When O-deficient, Y-doped monoclinic Hf0.5Zr0.5O2 (P21/c), 6.25% of cation sites holding Y and 1.56% of O sites empty for charge neutrality (clamped to the polar phase's (111) plane at +1% biaxial strain, in its own lowest orientation, one quasi-random Hf15Zr15Y2O63 cell) is calculated with r2SCAN+rVV10 (remark: the monoclinic phase is strongly distorted), the mean Born effective charge of Y is 3.95 e, the mean Born effective charge of Hf is 5.21 e, the mean Born effective charge of Zr is 5.29 e and the mean Born effective charge of O is -2.62 e.